Calculated properties

[r2SCAN on r2SCAN+rVV10 geometries] bare 4H-SiC(11-20), surface Si atom (bonded to 3 C, and to S of the adsorbate; 0.1 Å above the adsorbate-free surface's top heavy atom) beside reacted EtSH (split into C2H5S (on Si) and H (on C)), adsorbate coverage of 0.93 per nm² (remark: other products may be lower): net Bader charge of the silicon atom in the ground state = 2.73 e, Bader atomic charge q(Si) in the core-hole final state, hole charge counted = 1.67 e
[PBEsol] zinc blende AlN co-doped with 4.17% Ga and 4.17% Lu on the cation sites, relaxed lattice parameters and positions (zero stress), one Al₄₄Ga₂Lu₂N₄₈ SQS, no configurational averaging (remark: the same calculation in HSE06 missed its lab check): theoretical band gap (counting any defect levels) = 3.13 eV
[HSE06] monoclinic HfO2 in P21/c, Zr on Hf's site next to interstitial Cu, charge 0, spin 1/2, about C1 symmetry, nucleus: Zr with 7 O at 2.10 to 2.32 Å and 1 Cu at 2.55 Å, part of the defect and with the most spin (remark: hardly checked against measurements for such a metal; this charge is never the stable one; much of the isotropic part may be the PAW potential's error; the isotropic part is numerically unsure by about 3 MHz; the orbital term is left out, and may be large; the isotropic part lacks core polarization): ⁹¹Zr Fermi contact term A_iso = 9.13 MHz
[PBEsol on HSE06 geometries] wurtzite AlN in P63mc, Os on Al's site, charge +3, spin 1, about C3v symmetry, nucleus: Os with 4 N at 1.86 to 1.90 Å, part of the defect and with the most spin (remark: transition-metal guests' couplings missed their lab check; much of the isotropic part may be the PAW potential's error; the PAW potential made test molecules' isotropic parts too large; the orbital term is left out, and may be large; the isotropic part lacks core polarization): ¹⁸⁹Os HFC constant a_iso = -159 MHz
[HSE06-D3(BJ)//r2SCAN+rVV10] (101)-oriented α-cristobalite SiO₂ with 4.9 single surface silanol groups per square nanometer, etch step (*O)ZrF3 + HCl(g) → *OH + ZrClF3(g) (HCl breaking the last Zr-O back bond; once the site has reacted with 2 HF; Zr in place of the reacting Si atom; the site also has a dative bond to *OH), supercell cross-section 1.63 nm²: theoretical electronic gap of the starting thin slab model, counting surface states = 7.63 eV, HOMO level of the slab before the etch step (E_vac = 0) = -9.45 eV, energy of the lowest unoccupied state of the initial slab, referenced to vacuum = -1.83 eV, theoretical E_LUMO − E_HOMO of the reacted thin slab (surface states counted, any gas product removed) = 7.64 eV, highest occupied orbital energy ε_HOMO of the slab relative to E_vac (post-step, any volatile product removed) = -9.08 eV, vacuum-referenced energy of the slab's lowest unoccupied state after reaction and desorption of any volatile product = -1.45 eV
[HSE06] β-Ga2O3 in C2/m, Hg on Ga's site, charge +1, spin 1, on the Ga site with 6 O at a mean 2.00 Å, about Cs symmetry, nucleus: Ga with 6 O at 1.92 to 2.08 Å, 3.14 Å from the atom with the most spin, mean of 2 alike (remark: the isotropic part lacks core polarization): smallest-magnitude principal value of the ⁶⁹Ga hyperfine tensor = -24.4 MHz, intermediate-magnitude principal value of the ⁶⁹Ga hyperfine tensor = -25.1 MHz, largest-magnitude principal value of the ⁶⁹Ga hyperfine tensor = -25.4 MHz
[HSE06 (relaxed in HSE06)] Cl dopant at the O site of amorphous Ga-Zn-O with cation ratio Ga:Zn = 1:2, O site with d(O–Ga) = 1.85 Å and d(O–Zn) = 1.97, 2.02, 2.12 Å in the defect-free cell (remark: a learned potential made the glass; not checked against measurements; one site in one model): Fermi level, counted upwards from the conduction band minimum, at which the ion takes two electrons and parts into a neutral O vacancy and a distant ion (charge +1) = -0.09 eV
[r2SCAN with semicore states] amorphous indium gallium zinc oxide with an atomic ratio of In:Ga:Zn = 2:3:1, O atom (bonded to 3 Ga at 1.84 to 1.95 Å), defect-free quenched configuration #5 (remark: such values missed their lab check; a learned potential made the glass): NQCC C_Q for ¹⁷O = 4.71 MHz
[r2SCAN ΔSCF] A-lanthanum(III) oxide, lanthanum-site copper, charge -2, atom: O with 3 La at 2.30 to 2.33 Å, 2.5 Å from the defect (remark: such values missed their lab check): O 1s XPS chemical shift vs. the equivalent site in the defect-free crystal = -0.61 eV, O 1s core-level shift with respect to the site-averaged pristine bulk value = -0.48 eV, initial-state contribution to the O 1s core-level shift relative to the same site in the perfect crystal = -0.52 eV, screening contribution to the O 1s binding-energy shift with respect to the corresponding site in the pristine crystal = -0.09 eV
[binary-encounter-Bethe (BEB) theory on G0W0 levels//ωB97X-D3(BJ)] gaseous BrF2, name: bromine difluoride (remark: this method missed its lab check): maximum total electron ionization cross section σ_max = 6.11 Å²
[rev-vdW-DF2] dissociation step *SiH₃SiHSiH₂ → *SiH₂SiH + *SiH₃ on the (110) facet of CoSi₂ terminated by both Co and Si (remark: this method missed its lab check; the saddle is mainly another motion than the bond's breaking): forward activation barrier from the adsorbed reactant = 0.06 eV
[r2SCAN] elemental silicon (Si) in Fd-3m, decohesion at a (111) layer of arsenic atoms substituting for silicon, 3.9 As atoms/nm² (1 per 2 primitive surface cells), charge-neutral supercell, cleaved between atomic layers 2.36 Å apart, As on the relaxed cleavage surface (remark: may depend on the slab's thickness; may be a surface state): ionization potential (IP) of the highest occupied state for the As-decorated surface = 5.16 eV
[PBEsol] bare Mo(110) surface, band of the rock of CH3 bonded to two Mo and Pt (2 modes per cell) at the reacting site after the step Pt(MeCp)Me3 → Pt(MeCp)Me2* + Me*, supercell cross-section 1.1 nm² (remark: such values missed their lab check in r2SCAN+rVV10; other bonds also changed, which the equation doesn't show; the product may have lower forms): intensity-weighted ⟨ν̃_harm⟩ = 718 cm^-1
[LC-ωPBE-D3(BJ)/SMD//B3LYP-D4] Al–O bond cleavage in AlF₂(H₂O)-OAl(OH)₂(H₂O) (a cluster model of Al₂O₃) by H₃PO₄ in aqueous solution, with 3 extra explicit water molecules and 1 M etchant, route where the new group first attaches to the metal (remark: this method missed its lab check; includes the metal's uptake of water; the metal may hold too few waters; forms with a further bridge, which can be much lower, were left out): complexation free energy at 25 °C (reactant complex minus separated reactants) = -46.0 kJ/mol, free energy of the Al–O bond-forming transition state TS1 relative to the isolated reactants at 25 °C = -19.4 kJ/mol, intermediate free energy referenced to the free reactants (bond not yet broken, entering group other than water bonded to the metal, 25 °C) = -58.6 kJ/mol, Gibbs free energy change ΔG on going from the separated reactants to the second TS (Al–O scission) at 25 °C = -20.5 kJ/mol, free energy of the product complex with respect to the isolated reactants at 25 °C = -51.0 kJ/mol
[PBEsol + defect scattering theory] Os₂Al₃ in I4/mmm, O at a vacancy of Os near Os on Al's site, replacing one 4e Al atom (remark: not checked against measurements; spin-orbit coupling would change it): direction-averaged residual resistivity per atomic percent in the dilute limit = 77.7 μΩ cm per at.%
[PBEsol on HSE06 geometries] α-Al2O3 in R-3c, interstitial Ni, charge +1, spin 1/2, about Ci symmetry: N↑ − N↓ summed over all Al atoms = -0.01 electrons, N↑ − N↓ summed over all Ni atoms = 0.84 electrons, N↑ − N↓ summed over all O atoms = 0.17 electrons
[CCSD(T) with measured sublimation enthalpies] RuH₂(PF₃)₄(g) + 4 O₃(g) → Ru(s) + 4 POF₃(g) + H₂(g) + 4 O₂(g): ΔH_rxn(298 K) = -16.37 eV
[HSE06] Si-site Ti near the boundary between SiO₂ and polar-face 4H-SiC, 4H-SiC(000-1)/SiO₂, C face, interface 2, 1.3 Å inside the SiC, site coordination 4 C (remark: one site in one model; includes a wider rearrangement of the stack; its depth differs with its charge; includes rebonding): ΔQ (0/-2) = 16.0 amu^½ Å
[r2SCAN+rVV10 on rev-vdW-DF2 geometries] clean TiN(100) surface, ordered monolayer of C6H6O (R-OH → RO* + ½ H2, R = phenyl) (remark: not checked against measurements; a small difference, which magnifies errors): ΔE per added molecule (3.74 → 4.48 molecules/nm², ΔE < 0 favorable) = -1.6 eV
[r2SCAN with semicore states] amorphous indium gallium zinc oxide with an atomic ratio of In:Ga:Zn = 1:2:1, O atom (bonded to 3 Ga at 1.82 to 2.04 Å), defect-free quenched configuration #7 (remark: such values missed their lab check; a learned potential made the glass): NQCC C_Q for ¹⁷O = 6.18 MHz
[r2SCAN with a full core hole] amorphous indium gallium zinc oxide with an atomic ratio of In:Ga:Zn = 2:1:1, O atom (neighbours Ga at 1.85 Å (which has 3 O), Zn at 1.93 Å (5 O), In at 2.07 Å (5 O); 2.33 Å from the defect) at an O vacancy (charge 0; the missing O was bonded to 1 In and 2 Ga; nearest metals Ga at 1.1 Å, Ga at 1.7 Å, In at 2.6 Å, In at 3.0 Å and Zn at 3.3 Å), broadening = 1 eV, energy calibrated to expt. ZnO peak (remark: such values missed their lab check; a learned potential made the glass): X-ray absorption onset E_onset at the O K edge (0.25 Mb criterion) = 530.87 eV, centroid energy of the O K-edge absorption spectrum between 528 and 548 eV = 538.94 eV, E_peak (O K-edge XAS, peak 1 of 5) = 531.6 eV, energy position of oxygen K-edge XANES peak 2 of 5 = 534.7 eV, E_peak (O K-edge absorption, peak 3 of 5) = 537.2 eV, energy position of peak 4 of 5 in the O K-edge X-ray absorption near-edge structure = 539.3 eV
[r2SCAN on HSE06 geometries] gallium(III) nitride (GaN), gallium-site calcium complexed with gallium-site cadmium, charge -1, spin 1/2, about Cs symmetry, nucleus: Ga with 4 N at 1.94 to 1.96 Å, 3.34 Å from the atom with the most spin (remark: the isotropic part lacks core polarization; in a test radical the isotropic part was over 25% off the all-electron value): gallium-69 contact hyperfine constant = -9.16 MHz, ⁶⁹Ga anisotropic hyperfine parameter b (A∥ = a + 2b) = 0.49 MHz
[CCSD(T)//ωB97X-D3(BJ)] dissociative (e,2e) ionization of gas-phase W(CO)₃(N₂) to N₂⁺ and neutral W(CO)₃ (remark: not checked against measurements): thermochemical onset at 0 K = 16.48 eV
[LDA on r2SCAN+rVV10 geometries] ferroelectric orthorhombic (Pca2_1) Hf₀.₅Zr₀.₅O₂(001) sandwiched between short-circuited Si-terminated CoSi₂(001) electrodes, 8 cation planes thick, ordered alloy, fluorite-type CoSi2 strained to fit the film, abrupt single-domain model, polarization counted from cubic fluorite, with 1/2 O added for each outermost cation at its top interface, polarized toward the top interface (remark: the same calculation in HSE06 missed its lab check; the electrode is strained by up to 5.1%): electron Schottky barrier height with polarization pointing away from the interface = 1.15 eV, conduction-band offset from the electrode Fermi level (P toward the interface) = 0.82 eV, Schottky barrier for holes ΦBp (P away from the contact) = 2.82 eV, hole Schottky barrier height with polarization pointing toward the interface = 3.15 eV